Simulation summary

With DFT-r2SCAN, we obtain for GeLi4Mg (10-12) (space group #164) a workfunction of 3.04 eV.
Calculations on O2Ti5 (112) (space group #15) with DFT-r2SCAN yield a workfunction of 3.87 eV.
With DFT-r2SCAN, we obtain for the (01-18) surface of Mn3Pd5Sn2 (space group R-3m) a workfunction of 4.08 eV.
Calculations on Ni3Ti2Zn (10-10) (space group #164) with DFT-r2SCAN yield a workfunction of 4.22 eV.